Calculated properties

| formula | system | functional | remark | result |
|---|---|---|---|---|
| amorphous SiO2 with 4.1 OH per nm² | reaction O-[C5H13O2Si]* + RuCp2 → O-Ru(C5H5)* + [C5H13O2Si]C5H5 (RuCp2 = bis(cyclopentadienyl)ruthenium) at a full inhibitor layer of trimethoxy(propyl)silane (bound by Si(nPr)(OMe)3 + H* → SiC5H13O2* + CH4O; 2.8 per nm²), 1.45 nm² cell | optB88-vdW//r2SCAN+rVV10 | not checked against measurements; from a constrained structure, not a true saddle; one patch of a glass that a learned potential made; the slab has a lower form | ΔETS (vs. separated reactants) 4.52 eV; reaction barrier from the adsorbed state 5.22 eV |
| hydrogenated amorphous silicon-carbon alloy (a-SiC:H) with 42 at.% H (model composition Si40C44H60) | reaction Si-CH3 + HCl → Si-Cl + CH4 of one molecule with one Si-CH3 bond, at one 1.88 Å bond picked for a low transition state and as typical, with the attacked Si bonded to 4 C, and the leaving C to 3 H and 1 Si at angles of 106°, 108° and 120° to the bond | rev-vdW-DF2 on r2SCAN+rVV10 geometries | barely checked against measurements; the glass is a bond-switching model; probably about 0.2 eV too low, to judge by coupled cluster on molecules; a higher saddle may lie on the way | energy of the activated complex relative to the free gas and the bare glass 1.14 eV; activation energy Ea from the lowest-energy pre-reaction state at the bond 0.80 eV |
| clean tungsten (110) surface | reaction Ru(EtCp)2 → C14H17Ru* + H* (by C-H scission; Ru(EtCp)2 = bis(ethylcyclopentadienyl)ruthenium) at a full inhibitor layer of ethanol (bound by EtOH → C2H5O* + ½ H2; 6.7 per nm²), slab cell with a surface area of 1.48 nm² | rev-vdW-DF2//r2SCAN+rVV10 | not checked against measurements; an unconfirmed saddle | ΔETS (vs. separated reactants) 1.77 eV; reaction barrier from the adsorbed state 2.35 eV; inhibitor-induced shift in transition-state energy (inhibited minus uninhibited surface, each at its best site) 5.23 eV |
| non-crystalline Al2O3 with 7.2 surface OH groups per square nanometer | reaction SiH2Cl2 → SiH2Cl* + Cl*, slab cell with a surface area of 1.11 nm² | HSE06-D3(BJ)//r2SCAN+rVV10 | r2SCAN+rVV10 missed its lab check on barriers; one patch of a glass that a learned potential made; other bonds change too; the slab has a lower form | ΔETS (vs. separated reactants) -0.70 eV |
| a-Si3N4 with an areal density of 4.3 per nm² for NH2 and 4.3 per nm² for NH | reaction N-H* + HfCp(NMe2)3 → N-Hf(C5H5)(NMe2)2* + HNMe2 (HfCp(NMe2)3 = (cyclopentadienyl)tris(dimethylamido)hafnium) at a full inhibitor layer of butanoic acid (bound by nPrCOOH + NH2* → C4H7O2* + NH3; 4.3 per nm²), slab cell with a surface area of 1.16 nm² | HSE06-D3(BJ)//r2SCAN+rVV10 | not checked against measurements; from a constrained structure, not a true saddle; its edge-sharing tetrahedra may be unusually reactive; one patch of a glass that a learned potential made; the slab has a lower form | ΔETS (vs. separated reactants) 4.96 eV; reaction barrier from the adsorbed state 5.82 eV; inhibitor-induced shift in transition-state energy (inhibited minus uninhibited surface, each at its best site) 5.56 eV |
| hydrogenated amorphous silicon carbonitride (SiCN:H) with 21% H (modelled as Si46N32C26H28) | reaction Si-H + NH3 → Si-NH2 + H2 of one molecule with one Si-H bond, at one 1.49 Å bond picked as typical, with the attacked Si bonded to 1 H, 1 N and 2 C, and the leaving H to 1 Si | r2SCAN on r2SCAN+rVV10 geometries | barely checked against measurements; the glass is a bond-switching model; this glass's gap and easiest reactions may be those of defects; probably about 0.2 eV too low, to judge by coupled cluster on molecules; the highest of 2 saddles; a higher saddle may lie on the way | energy of the activated complex relative to the free gas and the bare glass 2.09 eV |
| non-crystalline Ta2O5 with 4.7 surface OH groups per square nanometer | reaction O-H* + HfCl4 → O-HfCl3* + HCl at a full inhibitor layer of aniline (bound by aniline + OH* → C6H6N* + H2O; 3.9 per nm²), less one molecule per cell,, slab cell with a surface area of 1.27 nm² | r2SCAN+rVV10 | not checked against measurements; one patch of a glass that a learned potential made; the slab has a lower form | ΔETS (vs. separated reactants) -0.27 eV; reaction barrier from the adsorbed state 0.87 eV; inhibitor-induced shift in transition-state energy (inhibited minus uninhibited surface, each at its best site) 1.11 eV; ΔE_rxn (separated reactants → adsorbed products) -0.67 eV; ΔE, separated reactants → separated products -0.47 eV |
| hydroxylated monoclinic ZrO2(-111), with 4.5 bridging OH per nm² | reaction O-H* + Ru(tmm)(CO)3 → O-Ru(CO)3(tmm·H)* (Ru(tmm)(CO)3 = tricarbonyl(trimethylenemethane)ruthenium) at a full inhibitor layer of (dimethylamino)trimethylsilane (bound by SiMe3(NMe2) + H* → SiC3H9* + C2H7N; 3.0 per nm²), less one molecule per cell,, 1.33 nm² cell | r2SCAN+rVV10 | not checked against measurements | ΔETS (vs. separated reactants) 0.44 eV; reaction barrier from the adsorbed state 1.26 eV; inhibitor-induced shift in transition-state energy (inhibited minus uninhibited surface, each at its best site) 0.22 eV; ΔE_rxn (separated reactants → adsorbed products) -0.01 eV |